{"formula": "Pd₂NiGa intermetallic", "sg": "Fm3̄m", "xc": "r2SCAN meta-GGA", "volume [Å³ per atom]": 13.4}
{"formula": "CaIr₆Si₄ (calcium iridium silicide)", "sg": "P6̄m2", "xc": "r2SCAN meta-GGA", "volume [Å³ per atom]": 14.7}
{"formula": "CsK₂CeI₆ (cesium potassium cerium iodide)", "sg": "R3", "xc": "r2SCAN+U", "volume [Å³ per atom]": 52.9}
{"formula": "ScFeRh₂Sb₂ (scandium iron rhodium antimonide)", "sg": "Pmn2₁", "xc": "r2SCAN meta-GGA", "volume [Å³ per atom]": 19.4}
{"formula": "Nb₆NiRh intermetallic", "sg": "Pm3̄", "xc": "r2SCAN meta-GGA", "volume [Å³ per atom]": 16.7}
{"formula": "Y₃Te₄ (yttrium telluride)", "sg": "C2/m", "xc": "r2SCAN+rVV10", "volume [Å³ per atom]": 32.4}
{"formula": "GaZrBr₅ (gallium zirconium bromide)", "sg": "C2/c", "xc": "r2SCAN+rVV10", "volume [Å³ per atom]": 36.6}
{"formula": "Rb₄ScPa₃Te₈ (rubidium scandium protactinium telluride)", "sg": "R3̄m", "xc": "r2SCAN+rVV10", "volume [Å³ per atom]": 36.3}